MACE-MPA-0 (machine-learned potential) predicts that CuCo2Sn2 (Pmma) has a ΔEf of -0.06 eV/atom.